First-principles data

formula, space group, functional, remark, E_f [eV/atom]
W3ZrS7Te, P3m1, DFT (LDA), doubtful: it includes the strain energy of another functional's geometry, -1.0